DFT results

With PBE0@PBE, we obtain for Zn2Pb4SeTe5 (Pm) (under uniaxial strain of +0.5% in the [100] direction) a calculated smallest direct gap of 2.080 eV.
With GGA-PBEsol, we obtain for Ga2Tl2SeTe3 (Fmm2) a calculated band gap of 0.17 eV.
Calculations on MnCdSeTe (R3m) (under uniaxial strain of -1% in the [0001] direction) with GGA-PBEsol (remark: not the ground state) yield a hole mass (harmonic mean over directions) of 0.127 m_e, a largest spin moment on one atom of 4.236 μB, an energy relative to the unstrained cell of 0.463 meV/atom and a uniaxial stress, positive in tension of -0.446 GPa.
Calculations on GaAlP2 (P-4m2) with GGA-PBE yield a volume of 20.9 Å³/atom.
Calculations on BiAuSr (P6_3/mmc) (+1% biaxial strain in (10-10), no Poisson relaxation) with PBE+D3(BJ) yield a calculated band gap of 0.00 eV.
With GGA-PBE, we obtain for GaIn3Sb4 (R3m) (uniaxially strained by +2.25% along [0001], zero transverse strain) an energy relative to the unstrained cell of 3.810 meV/atom and a uniaxial stress, positive in tension of 1.574 GPa.
With r²SCAN, we obtain for ZnBeS2 (R3m) (under biaxial strain of +3% in the (0001) plane) a static dielectric constant of 8.6.
Calculations on Mn2PI (Cm) (under uniaxial strain of -3% in the [100] direction) with GGA-PBE (remark: doubtful) yield an electron effective mass of 0.58 m_e.
Calculations on CoCuSr4N4 (C2/m) (under biaxial strain of +1% in the (001) plane) with GGA-PBEsol yield an energy relative to the unstrained cell of 1.388 meV/atom.
With GGA-PBE, we obtain for AlInCu2O4 (P2/m) (-2.4% biaxial strain in (001), no Poisson relaxation) an electron effective mass of 0.55 m_e.
With GGA-PBE, we obtain for MoW4N5 (Amm2) (under uniaxial strain of +1% in the [010] direction) a density of states within about 0.2 eV of the Fermi level of 0.537 states/eV per atom, an energy relative to the unstrained cell of 1.656 meV/atom and a uniaxial stress, positive in tension of 5.132 GPa.
With GGA-PBEsol, we obtain for 2H-germanium carbide a volume of 11.9 Å³/atom.